PET-OMAD-S (machine-learned potential) gives AuCu2Al (P21/m) a Voigt–Reuss–Hill shear modulus of 30.33 GPa, a Hill-averaged Young's modulus of 84.59 GPa, an E − E(P4/mmm) of 27.85 meV/atom, a ν_VRH of 0.395, a polycrystalline longitudinal elastic wave velocity vl of 4.035 km s⁻¹ and a polycrystalline shear wave velocity of 1.683 km s⁻¹. PET-OMat-S (machine-learned potential) predicts that Pd2Ru5Si2Ge2 (P3m1) has a Voigt–Reuss–Hill shear modulus of 32.75 GPa, a Hill-averaged Young's modulus of 92.58 GPa, a C11 of 283.6 GPa, a C12 of 197.5 GPa, a C13 of 132.3 GPa and a C33 of 190.8 GPa.